Computed values

With GGA-PBEsol, we obtain for GaBNP (space group P3m1) ((0001)-plane biaxial strain: +3%, cell clamped out of plane) a mean nearest-neighbor separation of 1.800 angstrom, a shortest P–X distance (X in the first shell) of 2.026 angstrom and a longest P–neighbour distance in the first coordination sphere of 2.026 angstrom.
With GGA-PBEsol, we obtain for alpha-quartz silica (space group P3121) ((0001)-plane biaxial strain: +2.4%, cell clamped out of plane) a mean nearest-neighbor separation of 1.622 angstrom, a shortest Si–X distance (X in the first shell) of 1.622 angstrom and a longest Si–neighbour distance in the first coordination sphere of 1.624 angstrom.
Calculations on MgZn2S2Te (space group P3m1) (on the lattice of CdZn2S2Te) with GGA-PBEsol yield a mean nearest-neighbor separation of 2.437 angstrom and a ⟨d⟩ from the Mg site to its 4 NNs of 2.479 angstrom.
Calculations on Ti2NbCN2 (space group I4/mmm) (using the Ti2HfCN2 cell parameters) with GGA-PBEsol yield a mean nearest-neighbor separation of 2.129 angstrom and a ⟨d⟩ from the Nb site to its 6 NNs of 2.194 angstrom.
Calculations on LiCdN (space group F-43m) (using the LiZnN cell parameters) with GGA-PBEsol yield a mean nearest-neighbor separation of 2.100 angstrom and a ⟨d⟩ from the Cd site to its 4 NNs of 2.100 angstrom.
Calculations on CsCl-type ruthenium aluminide (+1.5% [110]/[001] shear strain) with GGA-PBEsol yield a mean nearest-neighbor separation of 2.559 angstrom, a shortest Ru–X distance (X in the first shell) of 2.559 angstrom and a longest Ru–neighbour distance in the first coordination sphere of 2.595 angstrom.
With GGA-PBEsol, we obtain for hcp rhenium (space group P63/mmc) ((0001)-plane biaxial strain: +2.4%, cell clamped out of plane) a mean nearest-neighbor separation of 2.753 angstrom, a shortest Re–X distance (X in the first shell) of 2.753 angstrom and a longest Re–neighbour distance in the first coordination sphere of 2.817 angstrom.
With GGA-PBEsol, we obtain for B2 cobalt aluminide (ε = +2% along [001], all other strain components zero) a mean nearest-neighbor separation of 2.461 angstrom, a shortest Co–X distance (X in the first shell) of 2.461 angstrom and a longest Co–neighbour distance in the first coordination sphere of 2.461 angstrom.
Calculations on GaBP2 (space group P3m1) ((0001)-plane biaxial strain: +3.6%, cell clamped out of plane) with GGA-PBEsol yield a mean nearest-neighbor separation of 2.111 angstrom, a shortest P–X distance (X in the first shell) of 1.989 angstrom and a longest P–neighbour distance in the first coordination sphere of 2.360 angstrom.
With GGA-PBEsol, we obtain for rutile-type magnesium hydride (+4.5% [001]/[100] shear strain) a mean nearest-neighbor separation of 1.926 angstrom, a shortest Mg–X distance (X in the first shell) of 1.926 angstrom and a longest Mg–neighbour distance in the first coordination sphere of 1.964 angstrom.
With GGA-PBEsol, we obtain for O3-NaRhO2 (space group R-3m) ((11-20)-plane biaxial strain: +3%, cell clamped out of plane) a mean nearest-neighbor separation of 2.168 angstrom, a shortest Rh–X distance (X in the first shell) of 2.078 angstrom and a longest Rh–neighbour distance in the first coordination sphere of 2.094 angstrom.
With GGA-PBEsol, we obtain for TaTi2C3 (space group P-3m1) (using the ZrTi2C3 cell parameters) a mean nearest-neighbor separation of 2.209 angstrom and a ⟨d⟩ from the Ta site to its 6 NNs of 2.224 angstrom.
With GGA-PBEsol, we obtain for magnesium germanium nitride (space group P3m1) ((0001)-plane biaxial strain: +3%, cell clamped out of plane) a mean nearest-neighbor separation of 1.904 angstrom, a shortest Mg–X distance (X in the first shell) of 2.028 angstrom and a longest Mg–neighbour distance in the first coordination sphere of 2.184 angstrom.
Calculations on SrGaSnH (space group P3m1) (+4.5% uniaxial strain along [0001], other dimensions held) with r²SCAN yield a mean nearest-neighbor separation of 2.190 angstrom, a shortest Sr–X distance (X in the first shell) of 2.602 angstrom and a longest Sr–neighbour distance in the first coordination sphere of 2.602 angstrom.
With GGA-PBEsol, we obtain for LuRh3B (space group Pm-3m) (on the lattice of ScRh3B) a mean nearest-neighbor separation of 2.204 angstrom and a ⟨d⟩ from the Lu site to its 12 NNs of 2.878 angstrom.
With GGA-PBEsol, we obtain for MoZrTiN3 (space group I4mm) (using the HfZrTiN3 cell parameters) a mean nearest-neighbor separation of 2.128 angstrom and a ⟨d⟩ from the Mo site to its 6 NNs of 2.230 angstrom.
Calculations on CaMg2Sb2 (space group P-3m1) ((0001)-plane biaxial strain: -1.5%, cell clamped out of plane) with GGA-PBEsol yield a mean nearest-neighbor separation of 2.888 angstrom, a shortest Sb–X distance (X in the first shell) of 2.811 angstrom and a longest Sb–neighbour distance in the first coordination sphere of 3.194 angstrom.
Calculations on MoC2 (space group P6/mmm) (on the lattice of MoB2) with r²SCAN yield a mean nearest-neighbor separation of 1.965 angstrom and a ⟨d⟩ from the C site to its 3 NNs of 1.745 angstrom.
Calculations on scandium monoselenide (space group Fm-3m) (using the LaSe cell parameters) with GGA-PBEsol yield a mean nearest-neighbor separation of 3.010 angstrom and a ⟨d⟩ from the Sc site to its 6 NNs of 3.010 angstrom.
Calculations on ZrPt3 (space group P63/mmc) (on the lattice of ZrNi3) with GGA-PBEsol yield a mean nearest-neighbor separation of 2.602 angstrom and a ⟨d⟩ from the Pt site to its 12 NNs of 2.612 angstrom.
Calculations on cubic lithium sulfide (-1.5% biaxial strain parallel to (110)) with GGA-PBEsol (remark: doubtful) yield a mean nearest-neighbor separation of 2.415 angstrom, a shortest Li–X distance (X in the first shell) of 2.415 angstrom and a longest Li–neighbour distance in the first coordination sphere of 2.441 angstrom.
Calculations on HfWN (space group P3m1) (on the lattice of HfWC) with GGA-PBEsol yield a mean nearest-neighbor separation of 2.167 angstrom and a ⟨d⟩ from the N site to its 6 NNs of 2.181 angstrom.
With r²SCAN, we obtain for NaCl-type cesium fluoride ((001)-plane biaxial strain: -3%, cell clamped out of plane) a mean nearest-neighbor separation of 2.917 angstrom, a shortest F–X distance (X in the first shell) of 2.917 angstrom and a longest F–neighbour distance in the first coordination sphere of 3.007 angstrom.
With GGA-PBEsol, we obtain for zinc-blende GaAs (space group F-43m) (-4.5% biaxial strain in the (001) plane, other dimensions held) a mean nearest-neighbor separation of 2.380 angstrom, a shortest Ga–X distance (X in the first shell) of 2.380 angstrom and a longest Ga–neighbour distance in the first coordination sphere of 2.380 angstrom.